Calculated properties

Ce6Mg23P [Fm-3m]; DFT-r2SCAN; average QTAIM charge of Ce: 1.11 e; average QTAIM charge of Mg: -0.21 e; average QTAIM charge of P: -1.89 e